First-principles data

When a Ga atom (bonded to 5 O; 3.92 Å from the defect) at an O vacancy (charge 0; the missing O was bonded to 1 Ga and 2 Zn; nearest metals Ga at 1.5 Å, Zn at 1.5 Å, Zn at 2.2 Å, Ga at 3.2 Å and Ga at 3.6 Å) in a-InGaZnO4 is calculated with r2SCAN (remark: such values missed their lab check; a learned potential made the glass), the C_Q (e²qQ/h) of ⁷¹Ga is 21.0 MHz and the asymmetry parameter η of the electric field gradient tensor is 0.62.